Calculations on holes in rhombohedral MgS (R3m) with r²SCAN+SOC yield a Seebeck coefficient at 600 K (doping 1e+18 per cm³) of 776 μV/K, a Seebeck coefficient at 600 K (doping 1e+19 per cm³) of 577 μV/K, a Seebeck coefficient at 600 K (doping 1e+20 per cm³) of 382 μV/K and a Seebeck coefficient at 600 K (doping 1e+21 per cm³) of 204 μV/K. Calculations on Ge on Al's site in alpha-AlF3 (R-3c) (in the growth that favours it most) with r²SCAN with HSE06 band edges yield a formation energy with Fermi level at valence band top (charge 0) of 1.91 eV. Calculations on MnRh2Pt (P4/mmm) with DFT-r2SCAN yield a field gradient Vzz (Pt) of -4.73 ×10²¹ V/m² and a field gradient's asymmetry (Pt) of 0.55. With DFT-r2SCAN, we obtain for YHfPt (P4/nmm) a field gradient Vzz (Pt) of 0.77 ×10²¹ V/m² and a field gradient's asymmetry (Pt) of 0.00. With r²SCAN+SOC, we obtain for trigonal Co8Nb3Pt (P3m1) a magnetic anisotropy constant of 0.39 MJ/m³, a magnetic anisotropy energy of 0.047 meV per magnetic atom, a magnetic anisotropy field of 0.93 T, a magnetic hardness parameter of 0.67 and a bound on the energy product of 219 kJ/m³. Calculations on cubic PoYb (Fm-3m) with HSE06+SOC yield a undoped Seebeck coefficient (300 K) of -90 μV/K, a undoped Seebeck coefficient (600 K) of -86 μV/K and a undoped Seebeck coefficient (900 K) of -108 μV/K. Calculations on GdCu3Fe4O12 (Im-3) (at 300 K) with r²SCAN+U yield a frequency below which heat is carried in 100 nm grains (50%) of 116 cm-1 and a frequency below which heat is carried in 100 nm grains (90%) of 300 cm-1. With r²SCAN+SOC, we obtain for tetragonal AuCFeLa2 (P4/mmm) an orbital moments (spins along a, Au) of -0.004 μB. Calculations on a tetragonal TaP(001)/β-Mn-type Mo3Al2C(100) junction with r²SCAN+rVV10 (remark: the work of separation and contact potential missed their lab checks) yield a work of separation of 3.11 J/m² and a contact potential of 0.13 eV. Calculations on holes in monoclinic Ba2Mg2Sb3 (C2/m) with HSE06+SOC yield a Seebeck coefficient at 600 K (doping 1e+21 per cm³) of 13 μV/K. With r²SCAN+SOC, we obtain for orthorhombic BaMgMnS3 (Cmcm) an orbital moments (spins along [0.19 1 0], Mn) of 0.007 μB and an orbital moments (spins along c, Mn) of 0.006 μB. With DFT-r2SCAN, we obtain for HfMoAl (Amm2) a width of hyperbolic range of 0.00 eV. Calculations on tetragonal MnPt5Zn2 (I4/mmm) with r²SCAN+SOC yield an orbital moments (spins along c, Mn) of 0.029 μB and an orbital moments (spins along a, Mn) of 0.026 μB. Calculations on CsLaFeS3 (P21/m) with r²SCAN+rVV10 shifted to the HSE06 gap yield a refractive index at long wavelengths of 2.11, an electronic permittivity of 4.47, a refractive index at 589 nm of 2.34, a birefringence at long wavelengths of 0.365, a birefringence at 589 nm of 0.856 and an onset of direct absorption at 1 per μm of 2.37 eV. With r²SCAN+rVV10, we obtain for triclinic C12H16AuNS (P-1) a quadrupole coupling size (Au) of 1017 MHz and a highest NQR line (Au) of 512 MHz. Calculations on the 197Au Mössbauer parameters of tetragonal Al2AuLaPd (P4/nmm) with DFT-r2SCAN yield a quadrupole splitting (Au) of 0.64 mm/s, a field gradient Vzz (Au) of 6.03 ×10²¹ V/m² and a field gradient's asymmetry (Au) of 0.00.